DFT results

DFT-LDA predicts that K2NiCl4 (P4/mmm) has an elastic constant C33 of 33.53 GPa, an elastic constant C44 of 12.44 GPa, a Poisson's ratio (Hill average) of 0.255, a longitudinal speed of sound in a polycrystal of 3.705 km/s, a transverse speed of sound in a polycrystal of 2.124 km/s and an elastic Debye temperature of 239.4 K.

DFT (PBEsol) gives Zr3Rh2PdAl3 (P-62m) an elastic constant C33 of 158.8 GPa, an elastic constant C44 of 84.60 GPa, a Poisson's ratio (Hill average) of 0.357, a longitudinal speed of sound in a polycrystal of 5.524 km/s, a transverse speed of sound in a polycrystal of 2.605 km/s and an elastic Debye temperature of 339.5 K.